Relaxed structures from a DFT study of an N vacancy near the interface of HfO2 on GaN(0001)

They can include metastable forms and reference structures, such as a clean host or a free molecule. Learned potentials proposed many of the starting structures, and made any amorphous part.

A periodic cell (Ga75H4Hf36N74O73, charge -2, net moment 1 μB), relaxed in r2SCAN:
262
Lattice="11.4785 0 0 -0.4415 11.47 0 0.3635 -0.1144 23.3649" pbc="T T T"
N 6.72 0.459 0.039
N 8.922 2.638 0.037
N 5.749 3.449 0.038
N 0.595 1.663 0.107
N 2.554 4.04 0.127
N 10.953 4.754 0.137
N 4.864 6.435 0.123
N 10.269 7.891 0.058
N 0.996 10.295 0.08
N 8.004 5.663 0.242
N 1.84 7.067 0.201
N 7.014 8.658 0.178
N 4.161 9.38 0.168
N 3.654 1.031 0.293
N 9.333 10.969 0.275
Ga 4.355 4.621 0.735
Ga 0.548 8.475 0.709
Ga 8.836 9.106 0.689
Ga 2.797 10.641 0.739
Ga 8.479 0.884 0.77
Ga 5.386 1.679 0.822
Ga 10.706 2.95 0.797
Ga 7.524 3.822 0.771
Ga 1.227 5.299 0.833
Ga 9.822 6.141 0.819
Ga 5.845 10.113 0.817
Ga 2.247 2.253 0.898
Ga 3.551 7.663 0.934
Ga -0.331 11.454 0.933
Ga 6.639 6.885 0.952
N 8.457 0.798 2.728
N 7.556 3.848 2.738
N 4.427 4.613 2.719
N 0.499 8.433 2.702
N 8.877 9.172 2.691
N 2.722 10.712 2.727
N 0.058 -0.006 2.835
N 5.363 1.58 2.76
N 2.258 2.294 2.821
N 10.661 3.033 2.77
N 1.334 5.353 2.779
N 9.76 6.135 2.768
N 6.655 6.889 2.847
N 3.568 7.664 2.843
N 5.816 10.011 2.768
Ga 6.697 0.312 3.409
Ga 3.6 1.018 3.408
Ga 8.886 2.569 3.408
Ga 5.779 3.368 3.394
Ga 2.68 4.096 3.415
Ga 11.06 4.831 3.423
Ga 8.008 5.615 3.437
Ga 4.88 6.365 3.442
Ga 1.777 7.143 3.414
Ga 10.207 7.928 3.377
Ga 7.126 8.705 3.402
Ga 4.048 9.468 3.405
Ga 0.968 10.185 3.406
Ga 9.304 10.947 3.39
Ga 0.49 1.785 3.464
N 5.78 3.34 5.35
N 10.193 7.907 5.345
N 9.314 10.952 5.349
N 6.684 0.275 5.355
N 3.583 1.024 5.363
N 0.484 1.791 5.405
N 8.879 2.556 5.373
N 2.683 4.092 5.368
N 11.071 4.841 5.383
N 7.996 5.614 5.388
N 4.897 6.372 5.383
N 1.794 7.138 5.378
N 7.117 8.677 5.362
N 4.032 9.444 5.355
N 0.935 10.191 5.361
Ga 11.519 -0.006 6.001
Ga 8.449 0.763 6.007
Ga 5.356 1.546 5.98
Ga 2.256 2.307 6.014
Ga 10.638 3.068 6.048
Ga 7.547 3.827 6.013
Ga 4.444 4.593 6.013
Ga 1.354 5.35 6.028
Ga 9.762 6.129 6.027
Ga 6.664 6.896 6.015
Ga 3.575 7.66 5.984
Ga 0.464 8.416 6.005
Ga 8.88 9.176 6.021
Ga 5.795 9.956 5.99
Ga 2.698 10.705 5.996
N 5.359 1.53 7.926
N 3.577 7.654 7.946
N 5.784 9.945 7.94
N 2.684 10.692 7.946
N 11.514 -0.002 7.958
N 8.45 0.74 7.966
N 2.25 2.316 7.969
N 10.643 3.068 8.021
N 7.538 3.814 7.975
N 4.432 4.589 7.958
N 1.349 5.357 8.003
N 9.752 6.117 7.993
N 6.649 6.894 7.982
N 0.442 8.406 7.969
N 8.879 9.172 7.986
Ga 3.588 1.021 8.531
Ga 1.803 7.157 8.509
Ga 6.672 0.247 8.579
Ga 0.499 1.765 8.61
Ga 8.864 2.522 8.589
Ga 5.747 3.315 8.584
Ga 7.98 5.61 8.595
Ga 4.875 6.356 8.6
Ga 7.106 8.691 8.616
Ga 4.029 9.436 8.581
Ga 0.908 10.189 8.581
Ga 9.333 10.943 8.648
Ga 2.682 4.101 8.667
Ga 11.07 4.866 8.697
Ga 10.166 7.886 8.673
N 3.612 1 10.45
O 1.861 7.307 10.425
N 6.678 0.23 10.528
N 5.725 3.306 10.529
N 4.03 9.438 10.547
N 0.899 10.158 10.521
N 0.523 1.74 10.59
N 8.846 2.479 10.568
N 2.683 4.101 10.625
N 7.929 5.594 10.551
N 4.835 6.341 10.568
N 7.095 8.71 10.568
N 9.353 10.931 10.627
N 11.02 4.841 10.681
N 10.149 7.851 10.662
Ga 7.496 3.78 11.044
Ga 5.358 1.51 11.136
Ga 2.336 2.273 11.105
Ga 10.634 3.017 11.074
Ga 6.621 6.925 11.076
Ga 3.594 7.676 11.145
Ga 2.669 10.712 11.061
Ga 8.418 0.675 11.176
Ga 0.429 8.402 11.197
Ga 11.562 -0.049 11.28
Ga 4.444 4.558 11.335
Ga 5.764 9.974 11.253
Ga 9.643 6.084 11.369
Ga 8.845 9.163 11.354
Ga 1.308 5.246 11.611
O 5.388 1.325 12.941
O 10.592 2.762 12.948
O 7.502 3.646 12.915
O 6.377 7.014 12.916
H 8.797 9.241 12.915
O 2.578 10.887 12.871
O 2.508 2.104 12.96
O 3.391 7.715 13.036
O 0.642 8.661 13.04
O 8.317 0.604 13.123
O 5.675 9.982 13.129
O 0.348 -0.009 13.169
O 4.826 4.463 13.203
O 8.927 6.104 13.174
Hf 1.552 6.945 13.756
Hf 0.748 1.877 13.911
Hf 8.814 2.467 13.905
Hf 6.791 5.315 13.992
Hf 3.952 0.78 14.087
Hf 5.111 8.15 14.169
Hf 1.278 10.128 14.365
O 0.002 5.852 14.584
Hf 6.961 11.027 14.645
O 5.137 6.279 14.851
O 6.839 8.955 14.968
O 8.866 4.125 15.052
Hf 4.067 4.53 15.145
Hf 9.549 6.198 15.068
O 3.178 10.381 15.142
O 1.96 0.76 15.178
O 1.48 3.236 15.191
O 2.523 5.891 15.308
O 10.434 1.817 15.383
O 5.658 0.313 15.528
O 4.163 2.406 15.539
O 1.442 8.213 15.477
O 7.792 1.696 15.576
O 6.067 4.114 15.689
O 7.594 6.397 15.724
O -0.091 10.18 15.838
O 8.58 10.635 15.896
Hf 0.772 4.808 16.206
O 9.758 7.926 16.24
O 4.288 8.366 16.169
Hf 10.681 0.149 16.663
Hf 6.057 2.13 16.704
Hf 7.794 8.651 16.677
O 10.05 5.209 16.793
Hf 4.269 10.357 16.845
Hf 2.516 2.023 16.898
Hf 9.362 3.108 16.894
Hf 2.915 7.127 16.963
O 2.555 4.147 17.113
O 4.524 5.582 17.124
O 6.308 10.07 17.14
Hf 0.051 8.571 17.181
Hf 6.635 5.429 17.43
O 0.802 6.475 17.404
O 0.867 1.17 17.62
O 7.509 3.453 17.583
O 11.399 3.569 17.558
O 3.54 0.379 17.711
O 2.046 8.857 17.892
O 9.795 1.435 18.034
O 6.742 7.441 17.997
O 4.348 2.673 18.187
O 10.652 10.19 18.182
O 6.152 0.825 18.29
O 8.476 5.861 18.669
O 8.253 9.423 18.656
Hf 3.689 4.576 18.816
Hf 10.459 5.626 18.765
O 4.475 9.811 18.854
O 3.09 6.622 18.969
O 10.719 7.627 19.072
Hf 11.526 2.305 19.195
O 5.757 4.826 19.216
Hf 6.457 10.466 19.156
O 1.942 3.223 19.402
Hf 4.369 0.98 19.619
O 10.049 3.765 19.568
Hf 2.91 8.85 19.716
Hf 7.899 7.495 19.788
Hf 9.71 10.415 19.928
O 11.447 0.552 20.291
O 8.418 0.104 20.379
O 2.49 10.674 20.401
O 6.497 8.885 20.479
O 5.801 -0.02 20.723
O 5.558 2.411 20.692
O 1.488 7.906 20.907
O 9.132 8.656 20.944
O 3.842 4.65 20.968
O 9.95 5.945 20.965
O 4.081 7.834 21.048
O 2.858 1.545 21.101
O 1.248 5.257 21.055
O 7.906 3.4 21.202
Hf 6.082 4.335 21.152
O 6.859 6.382 21.181
O 11.249 9.81 21.168
O 11.535 2.859 21.279
Hf 10.952 7.759 21.265
Hf 7.158 1.297 21.449
Hf 1.992 3.381 21.52
Hf 1.487 -0.087 21.559
Hf 9.916 3.973 21.636
Hf 2.717 6.414 21.579
Hf 5.776 8.023 22.11
H 3.981 1.026 22.643
H 8.231 5.791 22.62
H 9.771 10.889 22.625

A periodic cell (Ga75H4Hf36N74O73, charge -2, net moment 1 μB), relaxed in r2SCAN:
262
Lattice="11.4785 0 0 -0.4415 11.47 0 0.3635 -0.1144 23.3649" pbc="T T T"
N 6.711 0.457 0.057
N 8.916 2.65 0.091
N 5.743 3.457 0.086
N 4.869 6.443 0.146
N 10.258 7.9 0.072
N 0.994 10.303 0.091
N 0.585 1.69 0.158
N 2.558 4.046 0.163
N 10.95 4.767 0.175
N 1.845 7.083 0.182
N 7.003 8.67 0.202
N 4.157 9.395 0.191
N 3.646 1.043 0.315
N 7.988 5.678 0.271
N 9.327 10.981 0.281
Ga 0.544 8.477 0.695
Ga 8.829 9.115 0.679
Ga 2.795 10.651 0.743
Ga 8.47 0.891 0.777
Ga 5.378 1.687 0.827
Ga 10.699 2.969 0.818
Ga 7.515 3.835 0.787
Ga 4.35 4.636 0.75
Ga 1.232 5.321 0.823
Ga 9.813 6.152 0.824
Ga 5.83 10.113 0.828
Ga 0.106 -0.004 0.928
Ga 2.245 2.269 0.921
Ga 3.552 7.676 0.914
Ga 6.618 6.899 0.961
N 8.439 0.803 2.738
N 4.411 4.628 2.744
N 0.487 8.441 2.695
N 8.858 9.181 2.691
N 2.712 10.72 2.737
N 11.52 -0.001 2.833
N 5.351 1.587 2.772
N 2.248 2.306 2.844
N 10.646 3.044 2.793
N 7.538 3.858 2.758
N 1.323 5.368 2.779
N 9.739 6.143 2.78
N 3.554 7.673 2.834
N 5.8 10.017 2.785
N 6.633 6.9 2.86
Ga 6.678 0.318 3.417
Ga 3.588 1.027 3.414
Ga 8.867 2.577 3.409
Ga 5.758 3.378 3.403
Ga 2.661 4.114 3.427
Ga 11.051 4.847 3.422
Ga 7.985 5.628 3.443
Ga 1.767 7.154 3.408
Ga 10.193 7.939 3.369
Ga 7.111 8.711 3.408
Ga 4.03 9.467 3.414
Ga 0.953 10.193 3.398
Ga 9.289 10.953 3.386
Ga 0.477 1.79 3.46
Ga 4.855 6.383 3.458
N 10.168 7.919 5.327
N 0.915 10.202 5.345
N 9.289 10.958 5.339
N 6.657 0.279 5.358
N 3.563 1.036 5.362
N 0.462 1.794 5.393
N 8.848 2.562 5.367
N 5.749 3.352 5.355
N 2.653 4.115 5.378
N 11.05 4.856 5.379
N 7.957 5.625 5.388
N 4.858 6.393 5.397
N 1.77 7.153 5.36
N 7.091 8.682 5.365
N 4.005 9.44 5.366
Ga 11.497 -0.003 5.989
Ga 8.424 0.764 6.004
Ga 5.333 1.555 5.989
Ga 2.232 2.322 6.006
Ga 10.616 3.073 6.024
Ga 7.517 3.834 6.015
Ga 4.416 4.612 6.029
Ga 9.731 6.141 6.007
Ga 6.623 6.907 6.034
Ga 3.522 7.663 6.04
Ga 0.446 8.421 5.998
Ga 8.856 9.181 6.019
Ga 5.767 9.957 6.003
Ga 2.676 10.713 5.993
Ga 1.33 5.388 6.053
N 11.485 0.002 7.932
N 8.421 0.732 7.947
N 5.337 1.537 7.923
N 2.224 2.328 7.948
N 0.403 8.429 7.919
N 5.754 9.941 7.945
N 2.662 10.705 7.929
N 10.612 3.055 7.975
N 7.505 3.812 7.963
N 4.399 4.608 7.964
N 1.312 5.401 8.01
N 9.706 6.125 7.951
N 6.597 6.897 7.992
N 3.501 7.654 7.996
N 8.844 9.173 7.97
Ga 3.56 1.033 8.524
Ga 6.644 0.246 8.588
Ga 0.474 1.763 8.589
Ga 8.837 2.516 8.569
Ga 5.706 3.328 8.605
Ga 2.64 4.123 8.649
Ga 11.023 4.859 8.63
Ga 7.943 5.613 8.584
Ga 10.15 7.89 8.647
Ga 7.08 8.689 8.635
Ga 3.991 9.431 8.595
Ga 0.883 10.191 8.559
Ga 9.31 10.941 8.64
Ga 4.811 6.375 8.66
Ga 1.716 7.212 8.771
N 3.579 1.031 10.431
N 6.666 0.238 10.526
N 0.498 1.717 10.549
N 8.829 2.46 10.52
N 5.667 3.331 10.528
N 7.916 5.577 10.519
N 4.018 9.505 10.535
N 0.896 10.136 10.484
N 2.606 4.132 10.588
N 10.95 4.8 10.578
N 4.815 6.341 10.626
N 10.182 7.827 10.607
N 7.116 8.697 10.578
N 9.341 10.922 10.605
Ga 10.612 2.99 11.046
Ga 7.459 3.763 11.018
Ga 0.599 8.234 11.02
Ga 2.636 10.741 11.04
Ga 5.331 1.532 11.131
Ga 2.292 2.296 11.084
Ga 6.648 6.9 11.126
Ga 8.409 0.67 11.174
Ga 9.639 6.073 11.306
Ga 8.903 9.133 11.339
Ga 5.791 9.982 11.299
Ga 11.118 11.379 11.268
Ga 1.225 5.393 11.351
Ga 4.321 4.612 11.472
Ga 4.01 7.856 11.479
O 7.702 3.606 12.845
O 2.568 10.879 12.849
O 5.351 1.313 12.921
O 2.495 2.123 12.932
O 10.661 2.739 12.912
O 0.739 8.462 12.909
H 8.885 9.203 12.892
O 6.624 6.888 12.977
O 0.362 -0.057 13.138
O 8.354 0.603 13.119
O 5.224 4.263 13.132
O 2.94 5.178 13.137
O 9.142 6.08 13.117
O 3.351 7.951 13.246
O 5.772 10.084 13.172
Hf 1.709 6.754 13.716
Hf 0.788 1.829 13.929
Hf 8.912 2.423 13.905
Hf 6.877 5.135 14.041
Hf 3.95 0.739 14.098
Hf 5.3 8.082 14.057
Hf 1.316 9.963 14.267
O 0.062 5.781 14.597
Hf 6.991 11.044 14.686
Hf 3.989 4.527 14.784
O 5.104 6.208 14.757
O 6.949 8.96 14.934
O 8.814 4.119 15.032
Hf 9.602 6.186 15.029
O 3.153 10.363 15.141
O 1.973 0.747 15.175
O 1.488 3.234 15.204
O 10.467 1.818 15.375
O 1.446 8.143 15.44
O 5.646 0.322 15.522
O 4.152 2.417 15.476
O 2.516 5.864 15.464
O 7.81 1.687 15.579
O 6.037 4.102 15.704
O 7.626 6.395 15.732
O -0.028 10.15 15.778
O 8.653 10.641 15.912
O 9.799 7.914 16.209
O 4.351 8.351 16.154
Hf 0.796 4.805 16.262
Hf 10.772 0.129 16.652
Hf 6.04 2.156 16.672
Hf 7.852 8.645 16.653
O 10.029 5.184 16.774
Hf 4.276 10.323 16.803
Hf 2.559 2.04 16.863
Hf 9.345 3.079 16.891
Hf 3.013 7.127 16.965
Hf 0.1 8.543 17.121
O 6.346 10.099 17.084
O 2.511 4.111 17.224
O 4.56 5.658 17.226
Hf 6.629 5.442 17.407
O 0.75 6.476 17.471
O 0.908 1.203 17.631
O 7.507 3.444 17.574
O 11.363 3.581 17.604
O 3.576 0.373 17.696
O 2.086 8.852 17.864
O 9.827 1.412 18.021
O 6.79 7.464 17.994
O 4.36 2.667 18.185
O 10.711 10.171 18.159
O 6.176 0.843 18.31
O 8.283 9.438 18.644
Hf 10.438 5.604 18.741
O 8.457 5.823 18.689
Hf 3.713 4.584 18.818
O 4.508 9.782 18.826
O 3.073 6.625 19.05
O 10.602 7.611 19.104
Hf 6.475 10.473 19.108
Hf 11.538 2.309 19.205
O 5.796 4.788 19.235
O 1.936 3.226 19.483
Hf 4.386 0.977 19.586
O 10.046 3.76 19.605
Hf 2.925 8.854 19.69
Hf 7.952 7.504 19.761
Hf 9.734 10.413 19.899
O 11.469 0.545 20.287
O 8.437 0.105 20.378
O 2.489 10.679 20.362
O 6.527 8.896 20.463
O 5.807 -0.04 20.708
O 5.555 2.4 20.72
O 1.467 7.921 20.876
O 3.854 4.665 20.992
O 9.923 5.941 21.015
O 9.126 8.693 20.975
O 2.865 1.529 21.147
Hf 6.086 4.328 21.139
O 1.216 5.256 21.121
O 4.077 7.889 21.088
O 7.906 3.376 21.238
O 6.869 6.401 21.186
Hf 10.936 7.756 21.248
O 11.255 9.809 21.168
O 11.522 2.839 21.319
Hf 7.152 1.265 21.436
Hf 1.505 -0.098 21.538
Hf 1.977 3.369 21.54
Hf 2.704 6.423 21.52
Hf 9.91 3.977 21.638
Hf 5.808 8.019 22.064
H 8.223 5.796 22.646
H 9.762 10.896 22.631
H 3.955 1.046 22.664

A periodic cell (Ga75H4Hf36N74O73, charge -3), relaxed in r2SCAN:
262
Lattice="11.4785 0 0 -0.4415 11.47 0 0.3635 -0.1144 23.3649" pbc="T T T"
N 6.726 0.433 0.049
N 8.923 2.601 0.011
N 5.768 3.39 0.026
N 0.587 1.605 0.1
N 2.56 4 0.108
N 10.96 4.731 0.126
N 4.884 6.394 0.094
N 10.274 7.872 0.061
N 1 10.265 0.087
N 8.015 5.633 0.232
N 1.847 7.04 0.182
N 7.02 8.632 0.182
N 4.171 9.35 0.174
N 3.658 0.992 0.291
N 9.333 10.934 0.292
Ga 4.369 4.576 0.709
Ga 0.557 8.448 0.71
Ga 8.837 9.077 0.704
Ga 2.799 10.603 0.74
Ga 8.483 0.851 0.774
Ga 5.389 1.635 0.835
Ga 10.71 2.911 0.772
Ga 7.536 3.788 0.761
Ga 1.241 5.268 0.814
Ga 9.832 6.12 0.814
Ga 5.854 10.089 0.82
Ga 2.244 2.214 0.875
Ga 6.647 6.855 0.942
Ga 3.566 7.621 0.917
Ga -0.331 11.405 0.949
N 8.466 0.761 2.734
N 7.567 3.811 2.731
N 4.439 4.57 2.697
N 0.508 8.395 2.7
N 8.885 9.136 2.702
N 2.728 10.672 2.728
N 5.367 1.539 2.77
N 2.262 2.25 2.804
N 10.669 2.992 2.752
N 1.345 5.313 2.762
N 9.769 6.101 2.761
N 6.666 6.853 2.838
N 3.579 7.623 2.828
N 5.826 9.976 2.771
N -0.376 11.422 2.848
Ga 6.706 0.276 3.417
Ga 3.602 0.978 3.41
Ga 8.896 2.533 3.407
Ga 5.79 3.33 3.391
Ga 2.693 4.05 3.395
Ga 11.068 4.79 3.405
Ga 8.017 5.578 3.432
Ga 4.892 6.322 3.425
Ga 1.788 7.103 3.405
Ga 10.219 7.891 3.382
Ga 7.133 8.667 3.407
Ga 4.056 9.43 3.398
Ga 0.977 10.144 3.415
Ga 9.312 10.911 3.404
Ga 0.497 1.747 3.463
N 5.791 3.298 5.346
N 2.701 4.039 5.345
N 10.207 7.868 5.347
N 4.041 9.408 5.346
N 6.695 0.237 5.361
N 3.589 0.976 5.365
N 0.493 1.745 5.406
N 8.89 2.517 5.372
N 11.074 4.796 5.361
N 8.008 5.574 5.383
N 4.914 6.326 5.362
N 1.808 7.093 5.365
N 7.127 8.639 5.364
N 0.944 10.144 5.368
N 9.327 10.915 5.361
Ga 8.461 0.725 6.015
Ga 5.361 1.504 5.984
Ga 2.267 2.262 6.017
Ga 10.649 3.027 6.05
Ga 7.557 3.788 6.012
Ga 4.454 4.553 6.007
Ga 1.364 5.292 5.994
Ga 9.776 6.089 6.025
Ga 6.674 6.855 6.012
Ga 3.596 7.618 5.962
Ga 0.479 8.368 6.018
Ga 8.892 9.136 6.028
Ga 5.802 9.917 5.993
Ga 2.702 10.657 6.011
Ga 11.094 11.417 6.021
N 5.361 1.488 7.929
N 4.445 4.553 7.949
N 1.356 5.274 7.94
N 3.614 7.616 7.902
N 5.79 9.91 7.94
N 8.462 0.705 7.973
N 2.263 2.261 7.968
N 10.656 3.024 8.021
N 7.546 3.776 7.973
N 9.764 6.083 7.985
N 6.664 6.857 7.973
N 0.468 8.337 7.979
N 8.895 9.137 7.986
N 2.679 10.637 7.961
N 11.096 11.409 7.981
Ga 3.591 0.963 8.546
Ga 1.846 7.064 8.454
Ga 6.681 0.211 8.58
Ga 0.513 1.717 8.621
Ga 8.877 2.491 8.593
Ga 5.752 3.275 8.584
Ga 7.993 5.576 8.589
Ga 4.889 6.32 8.607
Ga 7.118 8.655 8.61
Ga 4.033 9.386 8.581
Ga 0.913 10.105 8.649
Ga 2.694 4.055 8.662
Ga 11.089 4.835 8.685
Ga 10.186 7.851 8.7
Ga 9.346 10.906 8.661
O 2.086 6.891 10.271
N 6.688 0.199 10.527
N 3.614 0.929 10.464
N 5.736 3.259 10.528
N 7.937 5.561 10.541
N 4.016 9.376 10.546
N 0.53 1.702 10.6
N 8.868 2.468 10.571
N 2.716 4.035 10.605
N 4.891 6.3 10.575
N 7.086 8.689 10.555
N 0.884 10.035 10.594
N 9.357 10.914 10.634
N 11.049 4.848 10.664
N 10.095 7.843 10.658
Ga 7.501 3.757 11.036
Ga 5.358 1.465 11.139
Ga 2.351 2.232 11.095
Ga 10.667 3.023 11.067
Ga 6.646 6.904 11.077
Ga 3.582 7.598 11.134
Ga 2.648 10.636 11.095
Ga 8.431 0.664 11.171
Ga 5.754 9.938 11.233
Ga 4.455 4.524 11.323
Ga 9.646 6.074 11.341
Ga 11.135 11.363 11.307
Ga 0.413 8.204 11.423
Ga 8.833 9.147 11.353
Ga 1.392 5.345 11.545
O 10.595 2.828 12.947
O 7.486 3.668 12.909
O 6.375 7.044 12.916
H 8.732 9.257 12.909
O 2.563 10.902 12.9
O 5.407 1.313 12.952
O 2.525 2.127 12.959
O 3.363 7.791 13.042
O 8.331 0.644 13.113
O 5.676 9.999 13.11
O 0.337 0.081 13.192
O 4.809 4.481 13.207
O 8.92 6.124 13.151
O 0.337 8.826 13.341
Hf 1.467 7.117 13.707
Hf 0.754 1.957 13.903
Hf 8.816 2.513 13.895
Hf 6.773 5.337 13.987
Hf 3.938 0.827 14.09
Hf 5.099 8.188 14.156
Hf 1.238 10.232 14.425
O 11.462 5.942 14.569
Hf 6.947 11.076 14.614
O 5.116 6.319 14.832
O 8.851 4.183 15.034
Hf 9.531 6.27 15.043
O 6.816 9.015 14.979
Hf 4.035 4.591 15.148
O 1.939 0.854 15.201
O 1.498 3.34 15.154
O 3.17 10.478 15.19
O 2.501 5.97 15.269
O 10.433 1.891 15.391
O 5.672 0.364 15.535
O 4.154 2.452 15.541
O 1.47 8.277 15.548
O 7.792 1.757 15.56
O 6.051 4.164 15.688
O 7.577 6.447 15.708
O -0.096 10.258 15.915
O 8.559 10.698 15.889
Hf 0.767 4.894 16.17
O 9.744 7.989 16.246
O 4.287 8.435 16.171
Hf 10.651 0.217 16.676
Hf 6.055 2.186 16.695
Hf 7.787 8.722 16.677
O 10.042 5.27 16.767
Hf 2.513 2.092 16.916
Hf 9.365 3.183 16.873
Hf 2.892 7.209 16.932
Hf 4.278 10.43 16.861
O 2.564 4.222 17.087
O 4.53 5.651 17.11
Hf 0.035 8.631 17.206
O 6.306 10.114 17.174
Hf 6.641 5.483 17.416
O 0.779 6.521 17.427
O 0.848 1.231 17.607
O 7.511 3.511 17.571
O 11.406 3.654 17.558
O 3.53 0.451 17.735
O 2.023 8.913 17.93
O 9.786 1.513 18.041
O 6.758 7.491 17.993
O 4.379 2.747 18.167
O 10.624 10.254 18.21
O 6.144 0.87 18.285
O 8.487 5.899 18.662
O 8.248 9.481 18.675
Hf 3.698 4.649 18.787
Hf 10.478 5.666 18.75
O 4.467 9.882 18.875
O 3.085 6.679 18.956
O 10.68 7.676 19.079
Hf 11.526 2.348 19.181
O 5.761 4.898 19.21
Hf 6.454 10.522 19.182
O 1.976 3.214 19.351
Hf 4.382 1.049 19.618
O 10.068 3.814 19.574
Hf 2.913 8.907 19.727
Hf 7.924 7.545 19.767
Hf 9.698 10.474 19.955
O 11.457 0.596 20.288
O 8.413 0.171 20.4
O 2.484 10.708 20.441
O 6.496 8.923 20.483
O 5.802 0.051 20.74
O 5.577 2.477 20.668
O 3.835 4.693 20.946
O 1.471 7.95 20.902
O 1.246 5.279 20.992
O 9.963 5.98 20.97
O 4.082 7.862 21.047
O 9.123 8.705 20.965
O 2.878 1.581 21.112
Hf 6.092 4.398 21.136
O 7.917 3.467 21.205
O 6.888 6.422 21.163
O 11.23 9.861 21.2
O 11.572 2.892 21.27
Hf 10.937 7.803 21.27
Hf 7.158 1.368 21.486
Hf 2.031 3.417 21.473
Hf 2.697 6.452 21.54
Hf 1.476 -0.042 21.583
Hf 9.941 4.007 21.632
Hf 5.79 8.025 22.097
H 4.003 0.98 22.64
H 8.244 5.771 22.612
H 9.785 10.837 22.644
